DFT results

crystal  symmetry  case  method  result
monoclinic YLiO₂  -  (110)-oriented surface  DFT-r2SCAN  specific surface energy 0.97 J/m2
Pb₂CsI₅  I4/mcm, No. 140  (332)-oriented surface  r2SCAN+rVV10  specific surface energy 0.27 J/m2
Ni₃Se₈  R-3, No. 148  (01-12)-oriented surface  r2SCAN+rVV10  work function Φ 5.35 eV
Bi₄ThY₃  Cmmm, No. 65  -  r2SCAN+rVV10  D_calc 8.71 g/cc; E_hull (compound itself excluded from the hull) 2 meV per atom; cohesive energy 4.75 eV atom⁻¹; electronic density of states at the Fermi level N(EF) 0.29 per eV per atom